mBEEF run on VSi2 (vanadium disilicide) in Fddd finished: heat of formation = -0.37 eV/atom [lab value: VSi2 (hexagonal, P6222): formation enthalpy = -125.6 kJ/mol]
PET-OMat-S (machine-learned potential) run on Al4SbAs3 in Pm-3m finished: heat of formation = -0.07 eV/atom
PET-OMat-S (machine-learned potential) run on NiCuMo2Ti8 in I4/mmm finished: heat of formation = -0.09 eV/atom
r²SCAN+D3(BJ)-ATM run on AlInCu2Se3S in P1 finished: heat of formation = -0.69 eV/atom